Calculated properties

molybdenum telluride (MoTe2), isolated sheet, in-plane εxx = εyy = +2%; LAK; electron affinity 4.06 eV
MnBi2Se4, sheet; HSE06; electron affinity 4.29 eV
Ge2S3Se, isolated sheet, using the Sn2S3Se cell parameters; PBEsol (remark: doubtful); electron affinity 5.96 eV
SnGeSSe, isolated sheet, uniaxial Δa/a0 = -1%, with a the shortest lattice vector; WC; electron affinity 3.88 eV
zirconium tin platinum selenide (Zr2SnPtSe8), isolated sheet, uniaxial Δa/a0 = -1.6%, with a the shortest lattice vector; PBE; electron affinity 5.00 eV
BSb, isolated sheet; LDA; electron affinity 4.41 eV
zinc tin oxide (ZnSn2O3), isolated sheet; HSE06; electron affinity 2.52 eV
Al2Bi2As3Br3, isolated sheet; r2SCAN+rVV10 (remark: doubtful); electron affinity 4.16 eV
ScBiSeTe2, isolated sheet, uniaxial Δa/a0 = +2.4%, with a the shortest lattice vector; PBEsol; electron affinity 4.77 eV
mercury iodide (HgI2), isolated sheet; PBEsol; electron affinity 4.20 eV
BiSb3Te6, isolated sheet, in-plane εxx = εyy = +3%; PBEsol; electron affinity 4.80 eV
SnGeS2Se2, isolated sheet; PBE+D3(BJ) (remark: doubtful); electron affinity 5.37 eV
HfSeS, isolated sheet; rSCAN (remark: doubtful); electron affinity 4.96 eV
GeS2, sheet, -1.5% uniaxial strain in its plane, at right angles to a shortest lattice vector; vdW-DF-cx; electron affinity 3.83 eV
PdSeO3, isolated sheet, in-plane εxx = εyy = +3%; r²SCAN; electron affinity 4.12 eV
zirconium titanium sulfide (ZrTi3S8), isolated sheet; PBE+rVV10L; electron affinity 5.74 eV
In4TeSeS2, isolated sheet; HSE06@PBE (remark: doubtful); electron affinity 4.42 eV
Sn2NBr, isolated sheet, uniaxially strained in-plane by +1.6%, normal to a shortest lattice vector; WC; electron affinity 4.92 eV
CdSnSSe, isolated sheet, in-plane εxx = εyy = +1.6%; PBEsol; electron affinity 3.76 eV
InSbTe3, isolated sheet; MS2 (remark: doubtful); electron affinity 4.96 eV
As4Se3S3, isolated sheet; PBE (remark: doubtful); electron affinity 3.69 eV
SnGeSeTe, isolated sheet, uniaxially strained in-plane by -1.6%, normal to a shortest lattice vector; PBE (remark: doubtful); electron affinity 3.17 eV
Pt3S3Te2Se, isolated sheet, in-plane εxx = εyy = -1%; PBE (remark: doubtful); electron affinity 3.88 eV
CrAgP2Se6, isolated sheet, ΔL/L0 = +3.6% along the in-plane direction orthogonal to a shortest lattice vector, other dimensions clamped; HSE06; electron affinity 4.40 eV
ScAlO3, sheet; PBEsol (remark: doubtful); electron affinity 5.75 eV
indium sulfide (InS), isolated sheet, in-plane εxx = εyy = -0.5%; HSE06@PBE; electron affinity 3.46 eV
PbHgSe2, sheet, -0.75% biaxial strain in its plane; r²SCAN (remark: doubtful); electron affinity 5.32 eV
zirconium bromide (ZrBr2), isolated sheet; PBEsol; electron affinity 3.71 eV
SnGeO2, sheet, +1.2% uniaxial strain along a shortest lattice vector; PBEsol; electron affinity 2.59 eV
Ti2Cl3Br3, sheet; PBE+rVV10L (remark: doubtful); electron affinity 5.01 eV
GeBi2Se2Te2, sheet; PBE (remark: doubtful); electron affinity 5.09 eV
lead platinum selenide (PbPtSe4), isolated sheet; HSE06; electron affinity 5.43 eV